Simulation summary

crystal; system; method; remark; initial-state O 1s binding-energy shift (relative to its element's mean in the defect-free film) [eV]; initial-state O 1s binding-energy shift (relative to the same atom without the defect) [eV]
amorphous InGaZnO4 quenched at 270 K/ps; "O atom (bonded to 2 Ga and 1 Zn; 3.58 Å from the defect) at an O vacancy (charge +2; the missing O was bonded to 3 In and 1 Zn; nearest metals In at 1.8 Å, Zn at 2.2 Å, In at 2.4 Å, In at 2.6 Å and Zn at 3.3 Å)"; r2SCAN meta-GGA; "not checked against measurements; a learned potential made the glass; includes a lasting rearrangement of the glass; without the cell's charged background, about 0.2 eV higher per unit of positive charge; with the core hole its sign may differ"; 0.27; 0.09